DFT results

Q: What does r2SCAN give for an O atom (bonded to 2 In, 1 Ga and 1 Zn; 3.07 Å from the defect) at interstitial H (charge -1; as a hydroxyl; nearest metals In at 2.7 Å, Zn at 2.7 Å, Zn at 2.7 Å, Ga at 2.9 Å and Zn at 3.0 Å) in amorphous 2:1:2 indium-gallium-zinc oxide (remark: such values missed their lab check; a learned potential made the glass; metals trap two of the electrons, and in HSE06 such forms are almost never as stable as charge +1; includes a lasting rearrangement of the glass; the sign means little, as η is near 1)?
A: The ¹⁷O quadrupole coupling constant (C_Q) is -3.35 MHz and the η (EFG) is 0.94.